Simulation summary

We ran PBE on CsRbTl2Bi4O8 [C2] and found that its mean Cs–neighbor distance (4 nearest neighbors) is 3.007 Å.